Crystal  Symmetry  System  Method  Remark  Result
Mg2HgZn3Te6  P3m1  -  DFT-PBEsol  -  volume 30.7 Å³ per atom
La4AsPBr4  C2/m  -  vdW-DF-cx  -  volume 31.5 Å³ per atom
SbNS2Cl6  Immm  under 0.5 GPa  HSE06+D3  -  calculated band gap 2.92 eV
La2Co3Ge  R-3m  in the unit cell of La2Rh3Ge  PET-OMat-S (machine-learned potential)  -  lowest optical phonon at the zone centre (negative if imaginary) -47.17 cm⁻¹
Ba2PtO4  Cmmm  -  DFT-HSE06  -  volume 19.2 Å³ per atom
Hg2Cd2SeTe3  Fmm2  -  DFT-r2SCAN  doubtful: the gap is so narrow that the bands may be inverted  hole mass (harmonic mean over directions) 0.062 m_e
WSSe  P-6m2  +3.6% shear strain between [1-100] and [0001]  SevenNet-0+D3(BJ) (machine-learned potential)  -  lowest optical phonon at the zone centre (negative if imaginary) 13.50 cm⁻¹
PbTe2  I4/mcm  +4.5% shear, axes [110] and [001]  DFT (LDA)  -  lowest optical phonon at the zone centre (negative if imaginary) -27.79 cm⁻¹